Calculated properties

According to HSE06, Be on Al's site next to Be on Al's site in wurtzite AlN (P63mc) has an E_bind (energy released on pairing) for Be_Al[−] + Be_Al[0] → (Be_Al-Be_Al)[−] of 0.28 eV and an E_bind (energy released on pairing) for Be_Al[−] + Be_Al[−] → (Be_Al-Be_Al)[2−] of -0.60 eV.
According to HSE06, a Zn–W defect pair (Zn_Ga–W_In) in InGaZnO4 (P2/m) (an ordered alloy) has an E_bind (energy released on pairing) for n-type limit, EF = Ec of 0.32 eV and an E_bind (energy released on pairing) for neutral defects of 2.69 eV.
At the HSE06 level, Al on Si's site next to P on Si's site in diamond cubic Si (Fd-3m) shows an E_bind (energy released on pairing) for p-type limit, EF = Ev of 0.88 eV, an E_bind (energy released on pairing) for EF = Ev + Eg/2 of 0.88 eV, an E_bind (energy released on pairing) for n-type limit, EF = Ec of 0.88 eV and an E_bind (energy released on pairing) for neutral defects of 2.03 eV.
According to r²SCAN, Al on Si's site next to N on C's site in 4H-SiC (P63mc) has an E_bind (energy released on pairing) for Al_Si[−] + N_C[+] → (Al_Si-N_C)[0] of 1.05 eV.
At the HSE06 level, a copper divacancy (Vac_Cu–Vac_Cu) in cuprite Cu2O (remark: the host may rearrange around v_Cu(0)) shows an E_bind (energy released on pairing) for p-type limit, EF = Ev of 0.19 eV and an E_bind (energy released on pairing) for neutral defects of 0.19 eV.
According to PBE0, Mg on Zr's site next to a vacancy of O in monoclinic ZrO2 (P21/c) has an E_bind (energy released on pairing) for Mg_Zr[2−] + Vac_O[2+] → (Mg_Zr-Vac_O)[0] of 1.55 eV, an E_bind (energy released on pairing) for Mg_Zr[2−] + Vac_O[+] → (Mg_Zr-Vac_O)[−] of 0.88 eV and an E_bind (energy released on pairing) for Mg_Zr[2−] + Vac_O[0] → (Mg_Zr-Vac_O)[2−] of 0.03 eV.
According to PBE0, a Ta–Si defect pair (Ta_Hf–Si_Hf) in polar orthorhombic HfO2 (Pca21) has an E_bind (energy released on pairing) for Si_Hf[+] + Ta_Hf[+] → (Si_Hf-Ta_Hf)[2+] of 0.20 eV, an E_bind (energy released on pairing) for Si_Hf[0] + Ta_Hf[+] → (Si_Hf-Ta_Hf)[+] of 0.35 eV, an E_bind (energy released on pairing) for Si_Hf[−] + Ta_Hf[0] → (Si_Hf-Ta_Hf)[−] of 0.32 eV and an E_bind (energy released on pairing) for Si_Hf[2−] + Ta_Hf[0] → (Si_Hf-Ta_Hf)[2−] of 0.24 eV.
According to PBE0, a N–Ge defect pair (N_O–Ge_La) in hexagonal La2O3 (P-3m1) (remark: Ge_La–N_O(+8) may not be converged; the host may rearrange around N_O(+7); N_O(+7) may not be converged) has an E_bind (energy released on pairing) for Ge_La[+] + N_O[7+] → (Ge_La-N_O)[8+] of 0.45 eV.